DFT results

| crystal | symmetry | system | functional | result |
|---|---|---|---|---|
| Pt2S2SeTe | P1 | P1 order with 58% unlike pairs | mTASK | density of states within about 0.4 eV of the Fermi level 0.163 states/eV per atom |
| La₂CoNiCu₂Si₄ | #99 | - | WC | calculated band gap 0.00 eV |